DFT results

We ran r²SCAN+rVV10 on the band of the symmetric Si-F stretch of F bonded to Si (one mode per cell) on amorphous SiO2 slab bearing 4.1 F atoms per nm² of surface (in-plane cell area of 1.5 nm²) (remark: not checked against measurements; one small patch, and a learned potential made the glass) and found that its infrared intensity I_⊥ (per cell, field perpendicular to the surface plane) is 3.2 km/mol. When the band of the bend of SiH bonded to three Si (4 modes per cell) at the reacting site before the step Cl* + H* → HCl(g) (at two bonded surface atoms (Ge-Cl and Ge-H)) on otherwise H-covered Si(110) (1.3 nm² cell) is calculated with DFT-PBEsol (remark: not checked against measurements), the infrared intensity I_⊥ (per cell, field perpendicular to the surface plane) is 1.5 km/mol.